HfSiO4 [I41/amd], vacancy of O, charge -1, spin 1/2, about Cs symmetry, nucleus: O with 1 Si at 1.63 Å and 2 Hf at 2.11 to 2.22 Å, 2.22 Å from the atom with the most spin; HSE06 hybrid DFT (remark: this charge is never the stable one); ¹⁷O hyperfine coupling (Axx + Ayy + Azz)/3 -10.9 MHz; anisotropic ¹⁷O hyperfine coupling constant b (A∥ = a + 2b) -2.41 MHz; quadrupolar coupling constant χ of oxygen-17 -3.41 MHz; EFG asymmetry parameter η 0.58; Voronoi spin population of the atom 0.061 electrons; PAW-sphere s spin population of the atom 0.001 electrons
the gas-phase dissociative electron attachment e⁻ + TaF3(NH2) → TaF2(NH2) + F⁻; CCSD(T)//ωB97X-D3(BJ) (remark: not checked against measurements); thermodynamic threshold energy at 0 K 2.33 eV
an adlayer of Cp on Si-terminated Mo3Si(110), 1.35 nm² cell; RPBE//rev-vdW-DF2 (remark: not checked against measurements); average formation energy per adsorbate with respect to CH₄ and H₂ gases, 5.2 adsorbates/nm² 7.64 eV; average formation energy per adsorbate with respect to CH₄ and H₂ gases, 5.9 adsorbates/nm² 7.94 eV
(Zn, V)-codoped w-AlN with Zn on 16.7% and V on 8.33% of cation sites, unstressed, one Al₃₆Zn₈V₄N₄₈ SQS, uniform polarity inversion across the flat-layer hexagonal state; HSE06 on r2SCAN+rVV10 geometries (remark: a structure has almost no gap, so the k-mesh may be too coarse); calculated bandgap (at the transition state) 0.48 eV
aqueous acid–base equilibrium [HfF₂(OH)₂(H₂O)₂] ⇌ H⁺ + [HfF₂(OH)₃(H₂O)]⁻; PBE0-D3(BJ)/SMD//B3LYP-D4 with no outer waters and a literature proton hydration energy (remark: the same calculation in ωB97M-V/SMD missed its lab check; the method's mean absolute error on like measurements is 4.1 log units); acid ionization constant (pK_a) at 25 °C 9.0
amorphous SiO₂ surface with an OH density of 4.1 nm⁻², isopropoxodimethylaluminium adsorbed on a full inhibitor layer of (dimethylamino)trimethylsilane (bound by SiMe3(NMe2) + H* → SiC3H9* + C2H7N; 2.8 per nm²), 10 Pa gas pressure, 1.45 nm² cell; transition-state theory on rev-vdW-DF2//r2SCAN+rVV10 (remark: not checked against measurements; one patch of a glass that a learned potential made; the slab has a lower form; with estimated vibrations); log10 of the equilibrium fractional coverage of the molecular (non-dissociated) precursor state at 250 °C, ignoring its reactions -9.3
gaseous As(SH)2, name: bis(sulfanyl)arsenic; ωB97X-D3(BJ); Hirshfeld charge of the arsenic atom 0.10 e; Hirshfeld charge of each hydrosulphide ligand -0.05 e; Hirshfeld spin population on the As atom 0.74; Hirshfeld spin population on each sulfanyl ligand 0.13
a (111) superlattice of rock-salt MgO and BeO, 1 and 1 cation planes in turn, stress-free, space group R32, pseudocubic axes a ≤ b ≤ c; DFT (PBEsol) (remark: not checked against measurements; the rock-salt cell is probably only metastable; the structure is a saddle, not a minimum); a 3.975 Å; b-axis length 3.975 Å; c 3.975 Å; cell volume per formula unit 15.70 Å3; maximum lattice angle deviation from 90° 0.5 degrees
amorphous HfF4, reaction Hf(C2H5)3* + F* → Hf vacancy + HfF(C2H5)3(g) at a top Hf atom (originally bonded to 6 F), 1.39 nm² cell; r2SCAN+rVV10 (remark: not checked against measurements; one site of one small amorphous model); desorption energy (E_des) of the etch product 2.79 eV
unsupported (001) nanosheet comprising 6 cationic layers of orthorhombic Pca21-ZrO₂, bulk P ∥ c, 2 H₂O/face taken up in a 27 Å² cell, P+ and P− faces as cut; r2SCAN+rVV10 (remark: not checked against measurements; the film left that phase as it relaxed, and what it became depends on the search); average bond length in cation layer 1 from the positive polar surface 2.138 Å; average bond length in cation layer 2 from the positive polar surface 2.131 Å; average bond length in cation layer 3 from the positive polar surface 2.128 Å; average bond length in cation layer 4 from the positive polar surface 2.128 Å; average bond length in cation layer 5 from the positive polar surface 2.130 Å; average bond length in cation layer 6 from the positive polar surface 2.138 Å
the gas-phase dissociative ionization e⁻ + SnMeF → SnMe⁺ + F + 2 e⁻; PBE0-D3(BJ)//ωB97X-D3(BJ) (remark: not checked against measurements); thermodynamic threshold energy at 0 K 11.73 eV
wurtzite aluminum nitride, antimony dopant on a nitrogen site (Sb_N), net charge 0 e; r2SCAN meta-GGA; mean QTAIM charge q(Al) of 4 atoms 2.4 Å from the centre of the defect 2.33 e; Bader charge of one Al atom 3.1 Å from the defect center 2.40 e; mean QTAIM charge q(N) of 9 atoms 3.2 Å from the centre of the defect -2.40 e; Bader charge of one N atom 3.3 Å from the defect center -2.41 e; Bader charge of one N atom 4.8 Å from the defect center -2.42 e